Simulation summary

Q: What does LAK on r2SCAN geometries give for an O atom (bonded to 1 In, 1 Ga and 1 Zn; to 1 In, 1 Ga and 2 Zn without the defect; 2.05 Å from the defect) at an O vacancy (charge 0; the missing O was bonded to 2 In, 1 Ga and 1 Zn; nearest metals In at 1.9 Å, Zn at 2.0 Å, Ga at 2.0 Å, In at 2.1 Å and Zn at 3.3 Å) in amorphous InGaZnO4 (remark: such values missed their lab check; a learned potential made the glass)?
A: The quadrupole coupling C_Q of ¹⁷O is 4.72 MHz.

Task: estimate the HSE06 on r2SCAN geometries result for an O atom (bonded to 1 In and 2 Zn; 3.66 Å from the defect) at an O vacancy (charge +2; the missing O was bonded to 3 In; nearest metals In at 2.3 Å, In at 2.4 Å, In at 2.7 Å, Ga at 3.0 Å and Zn at 3.1 Å) in amorphous In-Ga-Zn oxide (In:Ga:Zn = 4:2:3) (remark: such values missed their lab check; a learned potential made the glass; includes a lasting rearrangement of the glass).
Answer: quadrupole coupling C_Q of ¹⁷O 3.79 MHz